Simulation summary

Compound  Space group  Theory  θ$_{D}$ from elastic constants [K]  measured
delta-HAlO$_{2}$  #31  r2SCAN+D4+SOC  1119  -
Al2 As1 P1  #160  PBE+D4  455.3  -
TiIn  P4/mmm  DFT (PBEsol)  364.7  -
β-tin silicon  #141  PET-OMAD-S (machine-learned potential)  521.6  Si (phase not stated): Debye temperature = 645 K (low-temperature value)
Cd2 Se3 Te1 Zn2  #25  DFT (PBE)  207.1  -
Cd1 Cu1 O2  #123  DFT (PBE)  374.2  -
Al2 As3 Ga1  #119  PET-MAD-S 1.6 (machine-learned potential)  358.1  -
C2 Ti1 V1  #123  DFT (PBEsol)  976.1  -